First-principles data

Task: estimate the r²SCAN result for NiPtSi2 in P4mm.
Answer: minimum nickel–silicon bond distance d_min 2.29 angstrom and minimum platinum–silicon bond distance d_min 2.40 angstrom

Task: estimate the r2SCAN+rVV10 result for ReTe2 in P-1.
Answer: stiffness matrix element C44 4.6 GPa, stiffness matrix element C55 15.4 GPa, stiffness matrix element C66 63.5 GPa, stiffness matrix element C14 -1.6 GPa, stiffness matrix element C15 0.4 GPa and stiffness matrix element C16 -2.8 GPa